| Compound | Symmetry | System | Functional | Result |
|---|---|---|---|---|
| tetragonal ScPd5Zn4(110) surface | P4/mmm, #123 | 9.0-Å-thick slab | PBEsol+DMFT | largest long-lived d-shell local moment in the paramagnetic state 0.000 μ_B; largest instantaneous d-shell moment m_inst 0.646 μ_B; quasiparticle mass renormalisation 1.001 |
| K2LiCrF6 | Fm-3m | - | PBEsol+DMFT | largest long-lived d-shell local moment in the paramagnetic state 2.931 μ_B; largest instantaneous d-shell moment m_inst 3.014 μ_B |
| cubic VPt3 | Pm-3m, #221 | Re on the Pt site, 1 in every 24 substituted | PBEsol+DMFT | largest long-lived d-shell local moment in the paramagnetic state 1.354 μ_B; largest instantaneous d-shell moment m_inst 2.217 μ_B |
| hexagonal Hf6MnAs2 | P-62m, #189 | P on the As site, 1 in every 6 substituted | PBEsol+DMFT | largest long-lived d-shell local moment in the paramagnetic state 0.769 μ_B; largest instantaneous d-shell moment m_inst 2.097 μ_B |